Computed values

With r2SCAN on r2SCAN+rVV10 geometries, we obtain for reacted SF4 (split into F3S (on Ru) and F (on Ru)) on clean (0001) surface of ruthenium (coverage 0.99 per nm²) (remark: other products may be lower) a work function Φ of the adsorbate/substrate system of 5.71 eV.
With r2SCAN on r2SCAN+rVV10 geometries, we obtain for the adsorbed product of the step H2O → OH* + H* (H2O dissociates at a bond to H) on clean (111) surface of iridium (coverage 0.98 per nm²) (remark: the product may have lower forms) a work function Φ of the adsorbate/substrate system of 5.40 eV.
Calculations on reacted CF2 (split into CF (on Ru) and F (on Al)) on pristine RuAl (110) facet (coverage 1.00 per nm²) with r2SCAN on r2SCAN+rVV10 geometries (remark: other products may be lower) yield a work function Φ of the adsorbate/substrate system of 5.05 eV.
With r2SCAN on r2SCAN+rVV10 geometries, we obtain for intact adsorbed (benzene)(1,3-cyclohexadiene)ruthenium on half-monolayer (2×1) phase of O in triply coordinated sites on Mo(110) (coverage 0.89 per nm²) (remark: partly dissociated, with a bond stretched by over 18%; at best metastable, as a reacted form is lower) a work function Φ of the adsorbate/substrate system of 3.92 eV.
With r2SCAN on r2SCAN+rVV10 geometries, we obtain for reacted Si2H6 (split into 2 × SiH3 (on Cu)) on clean (111) surface of copper (coverage 1.14 per nm²) (remark: other products may be lower) a work function Φ of the adsorbate/substrate system of 4.66 eV.